Compound; System; Method; Remark; ¹⁷O quadrupole coupling constant (C_Q) [MHz]
a-InGaZnO₄ (low density, 5.53 g/cc); "O atom (bonded to 1 In and 2 Ga; 3.01 Å from the defect) at an O vacancy (charge +2; the missing O was bonded to 1 In, 1 Ga and 1 Zn; nearest metals Ga at 2.0 Å, Zn at 2.1 Å, In at 2.3 Å, Ga at 2.6 Å and Ga at 3.3 Å)"; HSE06 on r2SCAN geometries; "such values missed their lab check; a learned potential made the glass; includes a lasting rearrangement of the glass"; 6.37